Calculated properties

Compound & Space group & Functional & Rigidity modulus [GPa] & Modulus of elasticity [GPa] & expt. \\
\hline
YMnFeO4 & No. 91 & DFT-r2SCAN & 61 & 162 & - \\
Ba2Zr2Al7As & No. 164 & DFT-PBEsol & 27 & 65 & - \\
beta-MoSi2 & - & DFT-r2SCAN & 165 & 397 & MoSi2 (I4/mmm): Young's modulus = 407 GPa (ceramic, sintered); MoSi2 (tetragonal, I4/mmm): shear modulus = 164.8 GPa (about 95% dense, 5.991 g/cc) \\
Ti2RuIr2Ge2 & No. 160 & DFT-r2SCAN & 102 & 265 & - \\
Na3B3C20 & No. 223 & DFT-r2SCAN & 387 & 828 & - \\
W3Ni4Pd4 & No. 12 & DFT-r2SCAN & 91 & 243 & - \\
YWO4 & P2/c & DFT-r2SCAN & 70 & 185 & - \\
HgIr2S4 & No. 227 & r2SCAN+rVV10 & 44 & 117 & - \\
Sr2ThIr8PbGe2Si6 & No. 123 & DFT-r2SCAN & 81 & 199 & - \\
Li3InGa2O6 & No. 12 & r2SCAN+rVV10 & 72 & 183 & - \\
ErAgSe2 & No. 19 & DFT-r2SCAN & 25 & 66 & - \\
Ho6AsP4 & No. 63 & DFT-r2SCAN & 50 & 124 & - \\